Formula; Method; Remark; Result; measured
β-Al0.5In0.25Ga1.25O3/β-AlIn0.25Ga0.75O3 on β-Ga2O3(001); a dielectric-dependent hybrid + SOC; -; "electron barrier from the first layer into the second 0.348 eV; calculated first layer's gap 5.16 eV; calculated second layer's gap 5.71 eV"; -
Ge1−xSnx (x = 0.125)/Si1−xGex (x = 0.75) on a (001) Si0.25Ge0.75 substrate; HSE06 + SOC; -; "electron barrier from the first layer into the second 0.0715 eV; hole barrier from the first layer into the second 0.514 eV; calculated second layer's gap 0.925 eV"; -
Al0.3125Ga0.6875N/AlN on AlN(10−10); HSE06 + SOC; -; "electron barrier from the first layer into the second 0.919 eV; calculated first layer's gap 4.09 eV; calculated second layer's gap 5.64 eV"; -
CaSnO3/PbTiO3 on a (001) K0.5Ag0.5NbO3 substrate; a dielectric-dependent hybrid + SOC; this method failed a lab check: barrier for electrons; electron barrier from the first layer into the second -0.666 eV; -
InxGa1−xAs (x = 0.75)/In0.1875Al0.8125As0.5Sb0.5 on a (001) In0.75Al0.25As substrate; HSE06 + SOC; -; "electron barrier from the first layer into the second 1.15 eV; hole barrier from the first layer into the second -0.0157 eV; calculated first layer's gap 0.415 eV; calculated second layer's gap 1.55 eV"; -
In0.3125Ga0.6875As/In0.625Ga0.375As0.1875P0.8125 on In0.25Ga0.75As(001); HSE06 + SOC; -; "electron barrier from the first layer into the second 0.266 eV; hole barrier from the first layer into the second 0.373 eV; calculated first layer's gap 0.809 eV; calculated second layer's gap 1.45 eV"; -
InxGa1−xSb (x = 0.1875)/In0.1875Al0.8125As0.6875Sb0.3125 on a (001) GaSb substrate; HSE06 + SOC; -; "electron barrier from the first layer into the second 0.252 eV; hole barrier from the first layer into the second 0.639 eV; calculated first layer's gap 0.425 eV; calculated second layer's gap 1.32 eV"; -
β-In0.25Ga1.75O3/β-Al0.25Ga1.75O3 on β-Al0.25Ga1.75O3(−201); a dielectric-dependent hybrid + SOC; -; "electron barrier from the first layer into the second 0.245 eV; calculated first layer's gap 4.90 eV; calculated second layer's gap 5.31 eV"; -
β-Ga2O3/β-(AlxGa1−x)2O3 (x = 0.75) on a (−201) β-Al0.75Ga1.25O3 substrate; a dielectric-dependent hybrid + SOC; -; "electron barrier from the first layer into the second 1.25 eV; calculated first layer's gap 5.21 eV; calculated second layer's gap 6.86 eV"; -
In0.8125Ga0.1875As/In0.5Al0.1875Ga0.3125As0.625P0.375 on InP(001); HSE06 + SOC; -; "electron barrier from the first layer into the second 0.474 eV; hole barrier from the first layer into the second 0.287 eV; calculated first layer's gap 0.421 eV; calculated second layer's gap 1.18 eV"; -
InxGa1−xAs (x = 0.25)/InxAl1−xP (x = 0.5) on a (001) In0.5Al0.5P substrate; HSE06 + SOC; -; "electron barrier from the first layer into the second 0.404 eV; hole barrier from the first layer into the second 0.853 eV; calculated first layer's gap 0.934 eV; calculated second layer's gap 2.19 eV"; -
Si/Si1−xGex (x = 0.96875) on a (001) Si0.25Ge0.75 substrate; HSE06 + SOC; -; "electron barrier from the first layer into the second 0.732 eV; hole barrier from the first layer into the second -0.619 eV; calculated first layer's gap 0.627 eV; calculated second layer's gap 0.740 eV"; -
GaAs0.1875Sb0.8125/AlAs on AlAs0.71Sb0.29(110); HSE06 + SOC; -; "electron barrier from the first layer into the second 0.0755 eV; hole barrier from the first layer into the second 1.31 eV; calculated first layer's gap 0.490 eV; calculated second layer's gap 1.87 eV"; -
GaAs0.0625Sb0.9375/AlSb on GaSb(001); HSE06 + SOC; -; "electron barrier from the first layer into the second 0.520 eV; hole barrier from the first layer into the second 0.437 eV; calculated first layer's gap 0.500 eV; calculated second layer's gap 1.46 eV"; -
InAs/In0.1875Al0.625Ga0.1875As0.4375Sb0.5625 on a (001) InP substrate; HSE06 + SOC; -; "electron barrier from the first layer into the second 1.18 eV; hole barrier from the first layer into the second -0.120 eV; calculated first layer's gap 0.319 eV; calculated second layer's gap 1.38 eV"; -
Ge/GaAs on Ge(110); HSE06 + SOC; this method failed a lab check: barrier for electrons; electron barrier from the first layer into the second 0.00791 eV; the interface of Ge with GaAs: conduction band offset 0.27 eV (GaAs's edge is the higher)